association complex formed by HfH(CH3O)3 and BH3 in the gas phase before they exchange ligands to yield HfH2(CH3O)2 and BH2OCH3, singlet state by PBE0-D3(BJ)//ωB97X-D3(BJ) (remark: not checked against measurements) -> H(298 K) − ΣH(free reactants, 298 K) -217.6 kJ/mol